Calculated properties

PET-OMat-S (machine-learned potential) run on RhZnSb in F-43m finished: volume = 19.3 Å³/atom
vdW-DF3-opt1 run on Ni6InGaN in F-43m finished: volume = 11.2 Å³/atom